Within HISS+SOC, Ti7VSi8 (space group No. 47) is found to have a density of states within about 0.4 eV of the Fermi energy of 0.382 states/eV per atom.

Li6CuB4O10 (space group P1) was studied in PBEsol+SOC, where its highest spin magnetic moment among all atomic sites equals 0.585 Bohr magnetons and its max. abs. orbital moment on a single atom equals 0.030 Bohr magnetons.

Within HSEsol, the (001) facet of Co5Pt2 (space group No. 12) (d_slab = 17.1 Å) is found to have a net magnetic moment μ of 1.56 Bohr magnetons per atom.

CaTi2O4-type magnesium aluminate was studied in M06-SX, where its computed widest gap in the density of states around EF equals 7.944 eV and its computed energy gap between occupied and unoccupied states equals 7.944 eV.

The neutral V(O) defect (3-fold site) in BaTi2Nb2O6 (space group No. 123) (33 atoms/cell) was studied in hybrid DFT (HSE06), where its computed widest gap in the density of states around EF equals 0.273 eV and its computed energy gap between occupied and unoccupied states equals 0.273 eV.

Ta2MoMnRu2 (space group No. 107) was studied in DFT (PBEsol), where its density of states within about 0.4 eV of the Fermi energy equals 0.900 states/eV per atom, its G_Hill equals 89.31 GPa, its VRH-averaged elastic modulus E equals 241.1 GPa, its Poisson's ratio (Voigt–Reuss–Hill average) equals 0.350, its longitudinal acoustic velocity (polycrystalline average) equals 5.351 km/s and its isotropic aggregate VS equals 2.572 km/s.

Y3MnAlPS6 (space group No. 1) (near pair) was studied in DFT (PBEsol) (remark: not the ground state; doubtful), where its pair interaction energy (negative = attractive) equals 0.536 eV.

The (010) facet of chromium disilicide (space group No. 70) (d_slab = 9.5 Å) was studied in LAK (remark: doubtful), where its net magnetic moment μ equals 0.27 Bohr magnetons per atom.

Within hybrid DFT (HSE06), the (010) surface of In3Al2NP4 (space group Cm) (3.9 Å film) is found to have an IP of 6.24 eV.

Within DFT (r2SCAN), LaNiO3 (space group No. 74) is found to have a lattice parameter along the a axis of 5.386 Å, a lattice parameter b of 7.633 Å and a cell length c of 5.479 Å.

Within DFT (r2SCAN), the (001) facet of TiVSi4 (space group No. 12) (d_slab = 21.2 Å) is found to have a work function of 4.34 eV.

Within hybrid DFT (HSE06), the neutral V(Sn) defect in a sheet of SnTeS4 (36 atoms/cell) is found to have an IP of 6.61 eV.

Within r2SCAN+D3(BJ)+SOC, the neutral V(Pd) defect (9-fold site) in MgZrPd (space group No. 157) (27 atoms/cell) (remark: doubtful: the average over energy may be far from the value at the Fermi level itself, and can even change the other way) is found to have a density of states within about 0.4 eV of the Fermi energy of 0.812 states/eV per atom.

The W(Hf) defect (site 2 of 2) in Hf3Ta4C7 (space group No. 2) (1 out of 6) was studied in DFT (r2SCAN), where its density of states within about 0.4 eV of the Fermi energy equals 0.276 states/eV per atom.

The (010) surface of Sr2ZnGeN (space group P21/m) (5.6 Å film) was studied in r2SCAN+D3(BJ)-ATM, where its surface energy γ equals 1.04 J m⁻².

Within DFT (PBEsol), Ta2VMo3 (space group No. 123) is found to have a density of states within about 0.2 eV of the Fermi energy of 0.677 states/eV per atom.

The neutral V(In) defect (site 1 of 2) in ordered In0.75Al0.25As (space group No. 121) (40-atom supercell, referenced to the pure elements) was studied in vdW-DF3-opt2 (remark: doubtful: it includes the strain energy of another functional's geometry), where its E_f equals 3.11 eV.

Within hybrid DFT (HSE06), the La(Y) defect in a sheet of yttrium iodide (1 out of 8) is found to have a substitutional energy of -0.34 eV.

Within hybrid DFT (HSE06), Lu6IrO12 (space group No. 148) is found to have an average volume per atom of 12.8 Å³/atom.

Within DFT (PBEsol), the neutral V(W) defect in Ta6WC7 (space group No. 12) (56-atom supercell, referenced to the pure elements) (remark: doubtful) is found to have an E_f of 1.96 eV.

A slab model of the (001) surface of Ba3Au2Ge4 (around 9 Å in thickness, indices relative to the ordered structure's axes, outermost Ba exchanged for Ca) was studied in hybrid DFT (HSE06), where its work function equals 3.86 eV.

The (100) facet of LaAu2GaSn (space group No. 129) (d_slab = 9.1 Å) was studied in MACE-MPA-0 (machine-learned potential), where its surface energy γ equals 0.76 J m⁻².

Within vdW-DF3-opt2, the (100) surface of ZnTa2O6 (space group P42/mnm) (7.1 Å film) is found to have an IP of 7.66 eV.

A sheet of In4S5Br (middle pair) was studied in DFT (PBEsol) (remark: doubtful: the reference from which the result counts may be unsound), where its pair interaction energy (negative = attractive) equals 0.009 eV.

ordered TaWS3.5Te0.5 (space group No. 156) was studied in DFT-LDA, where its density of states within about 0.4 eV of the Fermi energy equals 0.364 states/eV per atom.

Within DFT (r2SCAN), the neutral In(Au) defect in Au3In4 (space group No. 220) (28-atom supercell, Au-rich conditions) is found to have an E_f of 1.18 eV.

PdCuSn (space group No. 129) was studied in DFT (r2SCAN), where its average volume per atom equals 16.8 Å³/atom.

Within DFT (r2SCAN), the (001) facet of Cs2Hg3Ge2S8 (space group No. 2) (d_slab = 8.5 Å) is found to have an IP of 5.97 eV.

VSn2 (space group No. 180) was studied in DFT (PBEsol), where its density of states within about 0.4 eV of the Fermi energy equals 0.677 states/eV per atom, its spin polarization P close to the Fermi level equals 7.59 %, its G_Hill equals 63.48 GPa, its VRH-averaged elastic modulus E equals 159.0 GPa, its c11 equals 185.2 GPa and its c12 equals 64.78 GPa.

Within PET-OMAD-S (machine-learned potential), Ir4SnP11 (space group No. 25) (near pair) is found to have a pair interaction energy (negative = attractive) of 0.196 eV.

The (11-20) surface of HfZrAsP (space group R3m) (3.7 Å film) was studied in DFT-LDA, where its density of states within about 0.2 eV of the Fermi energy equals 0.615 states/eV per atom.

A neutral Si-on-V antisite (site 1 of 5) in V12NiSi3 (space group Pmmm) (32-atom cell) was studied in DFT (r2SCAN), where its average outward relaxation of the first-neighbor shell around the defect equals 0.013 Å and its greatest distance moved by any host atom equals 0.110 Å.